ωB97M-V//ωB97X-D3(BJ) predicts that the gas-phase dissociation SiF(NH3)⁻ (in loosely held pieces) → Si(NH3)⁻ (as loosely held pieces) + F (remark: not checked against measurements) has an energy change on dissociation at 0 K of 5.63 eV. ωB97M-V//ωB97X-D3(BJ) gives the gas-phase unimolecular decomposition of the Ge(GeH3)Cl3 cation to the GeCl3 cation and neutral GeH3 (remark: not checked against measurements) an energy change on dissociation at 0 K of 1.50 eV.